crystal; system; theory; remark; E_seg relative to a substitutional site in bulk Ru (negative if bound) [eV]
Co at the (11-23)[1-100] symmetric tilt grain boundary in hcp Ru; substituting on the most open Ru site, one solute atom per 0.83 nm²; DFT (r2SCAN); this method missed its lab check; -0.30